* organosilicate glass (SiCOH) with CH3/Si = 2/3 (Si27C18O45H54 model), reaction Si-O + H2S → Si-SH + H-O of one molecule with one Si-O bond, for cleavage of one 1.63 Å bond selected for a low transition-state energy, where the attacked Si has 4 O neighbors and the departing O has 2 Si neighbors, with an Si–O–Si angle of 126°: r²SCAN on r²SCAN+rVV10 geometries (remark: not checked against measurements; the glass is a bond-switching model) ΔE(free molecule + empty glass → pre-reaction complex) -0.08 eV
* H-free amorphous silicon oxycarbide with 9 at.% C (Si42C10O64 model), reaction Si-C + H2O → Si-OH + H-C of one molecule with one Si-C bond, one representative site: d(Si–C) = 1.89 Å, attacked Si neighbors 3 O + 1 C, leaving C neighbors 4 Si, ∠Si–C–Si = 107°, 114°, 117° from this bond: r²SCAN on r²SCAN+rVV10 geometries (remark: not checked against measurements; the glass is a bond-switching model) ΔE(free molecule + empty glass → pre-reaction complex) 0.05 eV
* amorphous SiOₓ with x = 1.75 (modelled as Si40O70), reaction Si-O + NH3 → Si-NH2 + H-O of one molecule with one Si-O bond, at one 1.63 Å bond picked for a low transition state, with the attacked Si bonded to 4 O, and the leaving O to 2 Si at an angle of 140° to the bond: rev-vdW-DF2 on r²SCAN+rVV10 geometries (remark: not checked against measurements; the glass is a bond-switching model) ΔE(free molecule + empty glass → pre-reaction complex) -0.63 eV
* non-crystalline SiO2, reaction Si-O + CH3OH → Si-OCH3 + H-O of one molecule with one Si-O bond, one bond chosen for product stability, 1.62 Å long, coordination 4 O at the attacked Si and 2 Si at the leaving O, angle at that O 143°: r²SCAN on r²SCAN+rVV10 geometries (remark: not checked against measurements; a learned potential made the glass) ΔE(free molecule + empty glass → pre-reaction complex) -0.12 eV
* Si36N22C28H54 model of a-SiCN:H at 39 at% H, reaction Si-CH3 + HCl → Si-Cl + CH4 of one molecule with one Si-CH3 bond, attack on Si bonded to 1 N and 3 C, cleaving one 1.87 Å bond to C that carries 3 H and 1 Si, at 111°, 111° and 112° to that bond, site chosen for low TS energy: rev-vdW-DF2 on r²SCAN+rVV10 geometries (remark: not checked against measurements; the glass is a bond-switching model) ΔE(free molecule + empty glass → pre-reaction complex) -0.26 eV
* Si40O40N18C10H14 model of amorphous SiOCN with 11 at.% hydrogen, reaction Si-C + H2O → Si-OH + H-C of one molecule with one Si-C bond, for cleavage of one typical 1.86 Å bond between the Si under attack (bound to 2 O, 1 N, 1 C) and the departing C (bound to 2 H, 2 Si, at 109°, 110° and 112° to that bond): rev-vdW-DF2 on r²SCAN+rVV10 geometries (remark: not checked against measurements; the glass is a bond-switching model) ΔE(free molecule + empty glass → pre-reaction complex) -0.73 eV
* silicon-rich amorphous SiN:H network in which H makes up 13% of the atoms (Si52N56H16 cell), reaction Si-Si + H2O → Si-OH + H-Si of one molecule with one Si-Si bond, at one 2.37 Å bond picked for a low product, with the attacked Si bonded to 3 N and 1 Si, and the leaving Si to 3 N and 1 Si at angles of 98°, 98° and 117° to the bond: r²SCAN on r²SCAN+rVV10 geometries (remark: not checked against measurements; the glass is a bond-switching model) ΔE(free molecule + empty glass → pre-reaction complex) 0.66 eV
* fluorine-doped silicate glass (SiOF) with 7 at% F (Si36F8O68 supercell), reaction Si-O + HF → Si-F + H-O of one molecule with one Si-O bond, for one representative 1.62 Å Si–O bond, attacked Si coordinated by 4 O, leaving O by 2 Si, Si–O–Si angle 150°: PBE0-D3(BJ) on r²SCAN+rVV10 geometries (remark: not checked against measurements; the glass is a bond-switching model) ΔE(free molecule + empty glass → pre-reaction complex) -0.20 eV
* amorphous SrTiO3, reaction Sr-O + H2O → Sr-OH + H-O of one molecule with one Sr-O bond, at one 2.76 Å bond picked for a low transition state, with the attacked Sr bonded to 7 O, and the leaving O to 2 Ti and 2 Sr at angles of 93°, 95° and 135° to the bond: r²SCAN on r²SCAN+rVV10 geometries (remark: not checked against measurements; a learned potential made the glass; other bonds change too; the search is unsure in glasses with a metal) ΔE(free molecule + empty glass → pre-reaction complex) -0.73 eV
* amorphous SiO_x network with stoichiometry x = 1.5 (represented by Si44O66), reaction Si-Si + HF → Si-F + H-Si of one molecule with one Si-Si bond, at one 2.37 Å bond picked for a low product, with the attacked Si bonded to 3 O and 1 Si, and the leaving Si to 2 O and 2 Si at angles of 99°, 109° and 117° to the bond: r²SCAN+rVV10 (remark: not checked against measurements; the glass is a bond-switching model) ΔE(free molecule + empty glass → pre-reaction complex) -0.34 eV
* non-crystalline Y2Si2O7, reaction Y-O + H2O → Y-OH + H-O of one molecule with one Y-O bond, attack at the Y of one YO7 unit, on a typical 2.19 Å bond whose leaving O is linked to 1 Si and 2 Y at 108° and 141° to it: PBE0-D3(BJ) on r²SCAN+rVV10 geometries (remark: not checked against measurements; a learned potential made the glass; other bonds change too; the search is unsure in glasses with a metal) ΔE(free molecule + empty glass → pre-reaction complex) 0.32 eV
* organosilicate glass (SiCOH) with 25% of the bridging O atoms replaced by CH2 (Si32C16O48H32 supercell), reaction Si-C + NH3 → Si-NH2 + H-C of one molecule with one Si-C bond, site selected as typical, Si–C distance 1.87 Å, first shell of 2 O and 2 C for the attacked Si, 2 H and 2 Si for the leaving C, Si–C–neighbor angles 108°, 108°, 120°: rev-vdW-DF2 on r²SCAN+rVV10 geometries (remark: not checked against measurements; the glass is a bond-switching model) ΔE(free molecule + empty glass → pre-reaction complex) -0.16 eV
* non-crystalline HfSiO4, reaction Si-O + H2O → Si-OH + H-O of one molecule with one Si-O bond, for one representative 1.62 Å Si–O bond, attacked Si coordinated by 4 O, leaving O by 2 Si, Si–O–Si angle 140°: rev-vdW-DF2 on r²SCAN+rVV10 geometries (remark: not checked against measurements; a learned potential made the glass; other bonds change too; the search is unsure in glasses with a metal) ΔE(free molecule + empty glass → pre-reaction complex) -1.13 eV
* Si28B24N54C8H10 model of amorphous SiBCN with 8 at.% hydrogen, reaction Si-N + HF → Si-F + H-N of one molecule with one Si-N bond, at one 1.83 Å bond picked for a low product, with the attacked Si bonded to 3 N and 1 C, and the leaving N to 1 B and 2 Si at angles of 97° and 127° to the bond: PBE0-D3(BJ) on r²SCAN+rVV10 geometries (remark: not checked against measurements; the glass is a bond-switching model; this glass's gap and easiest reactions may be those of defects) ΔE(free molecule + empty glass → pre-reaction complex) -0.25 eV
* organosilicate glass (SiCOH) with one methyl group to each Si (modelled as Si22C22O33H66), reaction Si-CH3 + HF → Si-F + CH4 of one molecule with one Si-CH3 bond, at one 1.84 Å bond picked as typical, with the attacked Si bonded to 3 O and 1 C, and the leaving C to 3 H and 1 Si at angles of 110°, 111° and 112° to the bond: PBE0-D3(BJ) on r²SCAN+rVV10 geometries (remark: not checked against measurements; the glass is a bond-switching model) ΔE(free molecule + empty glass → pre-reaction complex) -0.42 eV
* non-crystalline Si2N2O, reaction Si-O + NH3 → Si-NH2 + H-O of one molecule with one Si-O bond, one site picked for a low-lying TS, d(Si–O) = 1.63 Å, ∠Si–O–Si = 122°, attacked Si bound to 3 O + 1 N, leaving O to 2 Si: PBE0-D3(BJ) on r²SCAN+rVV10 geometries (remark: not checked against measurements; a learned potential made the glass) ΔE(free molecule + empty glass → pre-reaction complex) -1.03 eV